First-principles data

compound & space group & theory & result \\
\hline
Am2AsP & P4/mmm & PBEsol & crystallographic density Dx 10.48 g cm⁻³; mean nearest-neighbour distance 2.862 angstrom; mean separation ⟨d⟩ between phosphorus and its 6 closest neighbors 2.862 angstrom; mean separation ⟨d⟩ between arsenic and its 6 closest neighbors 2.862 angstrom \\
Ce2YCd9 & Immm & PBEsol & crystallographic density Dx 8.478 g cm⁻³; mean nearest-neighbour distance 3.054 angstrom; lattice parameter a 5.030 angstrom; cell parameter along the b axis 7.127 angstrom; lattice parameter c 15.09 angstrom; mean separation ⟨d⟩ between cerium and its 8 closest neighbors 3.101 angstrom \\